{"formula": "TlAlTe2", "sg": "I4/mcm", "xc": "r²SCAN+rVV10", "energy separation between the two highest valence bands [eV]": 0.25}
{"formula": "La2Pd3AgAs4 (lanthanum palladium silver arsenide)", "sg": "P-4m2", "xc": "r2SCAN", "remark": "metallic, and in good metals electrons carry most of the heat", "ratio of bulk modulus to shear modulus": 3.27, "longitudinal sound velocity [km s⁻¹]": 4.28, "transverse speed of sound [km s⁻¹]": 1.99, "average acoustic velocity [km s⁻¹]": 2.25, "Debye characteristic temperature [K]": 246, "theoretical minimum κL [W m⁻¹ K⁻¹]": 0.62}
{"formula": "SrAlSi2", "sg": "P-3m1", "xc": "r2SCAN", "perceptual lightness L*": 70, "a* coordinate in CIELAB color space": -1, "CIE 1976 b* coordinate": -2, "chroma in the CIE L*a*b* colour space": 3}
{"formula": "intermetallic V4CrAl3", "sg": "Pmmn", "xc": "r2SCAN", "net spin moment [Bohr magnetons per atom]": 0.00}
{"formula": "ZnAlON", "sg": "Pmc2_1", "xc": "r2SCAN", "volume [A^3/atom]": 11.1}
{"formula": "K3Cr(CN)6", "sg": "P2_1/c", "xc": "r2SCAN", "Cr local moment [μB]": 2.25}
{"formula": "Y3ZnGe2 (yttrium zinc germanide)", "sg": "Pnma", "xc": "r2SCAN", "4d orbital population per Y atom (occupied states)": 2.1, "normalized first moment of the occupied Y 4d projected density of states about EF [eV]": -1.93, "3d orbital population per Zn atom (occupied states)": 9.9, "normalized first moment of the occupied Zn 3d projected density of states about EF [eV]": -7.70, "4s orbital population per Ge atom (occupied states)": 1.4, "normalized first moment of the occupied Ge 4s projected density of states about EF [eV]": -8.73}
{"formula": "Rb2Nb2P2S11", "sg": "P2_1/m", "xc": "r²SCAN+rVV10", "energy above the convex hull [meV/atom]": 0.0, "crystal binding energy relative to isolated atoms [eV atom⁻¹]": 4.24, "crystal density [g/cc]": 2.98}
{"formula": "C12H11ClN4O2", "sg": "P-1", "xc": "r²SCAN+rVV10", "2p orbital population per C atom (occupied states)": 2.6, "occupied C 2p band center relative to the valence band maximum [eV]": -5.16, "1s orbital population per H atom (occupied states)": 0.7, "occupied H 1s band center relative to the valence band maximum [eV]": -5.51, "2p orbital population per O atom (occupied states)": 4.6, "occupied O 2p band center relative to the valence band maximum [eV]": -3.67}
{"formula": "ScMgPtGa", "sg": "F-43m", "xc": "r2SCAN", "mean net atomic charge of Sc from Bader analysis [e]": 1.55, "mean net atomic charge of Mg from Bader analysis [e]": 1.60, "mean net atomic charge of Pt from Bader analysis [e]": -2.26, "mean net atomic charge of Ga from Bader analysis [e]": -0.89}
{"formula": "C26H38N4O8P2", "sg": "P-1", "xc": "r²SCAN+rVV10", "volume [A^3/atom]": 8.5}
{"formula": "Hf8RuTe6", "sg": "Pmmn", "case": "99Ru Mössbauer spectrum", "xc": "r2SCAN", "isomer shift (IS) at the Ru site relative to Ru metal [mm/s]": 0.31, "e²qQ for Ru [mm/s]": 0.81, "electric field gradient Vzz at Ru [×10²¹ V/m²]": 10.4, "Ru quadrupolar asymmetry parameter ηQ": 0.11}
{"formula": "intermetallic Fe2RhPt", "sg": "I4/mmm", "xc": "r2SCAN", "N(EF) including spin-orbit coupling [per eV per atom]": 0.53, "E_coh with spin-orbit coupling [eV atom⁻¹]": 5.17}
{"formula": "Li2Al2Si3O10·2H2O", "sg": "Fdd2", "xc": "r2SCAN", "electric field gradient Vzz at Li [×10²¹ V/m²]": 0.095, "Li quadrupolar asymmetry parameter ηQ": 0.83, "magnitude of the Li quadrupole coupling constant [MHz]": 0.092, "highest Li NQR frequency [MHz]": 0.051, "electric field gradient Vzz at Al [×10²¹ V/m²]": -0.73, "Al quadrupolar asymmetry parameter ηQ": 0.76}
{"formula": "CsMo6Te7 (cesium molybdenum telluride)", "sg": "R-3", "xc": "r²SCAN+rVV10", "stiffness matrix element C15 [GPa]": -4.4}
{"formula": "Cs3Ce3ThSe8 (cesium cerium thorium selenide)", "sg": "R-3m", "xc": "r²SCAN+rVV10", "net spin moment [Bohr magnetons per atom]": 0.07}